formula  method  E_seg per defect [eV]  grain boundary excess volume [Å]  area-specific resistance (ASR) [fΩ m²]
Σ5(310) grain boundary in molybdenum with sulfur replacing the host atom at the small-volume site  r2SCAN (relaxing)  -2.78  0.790  1.438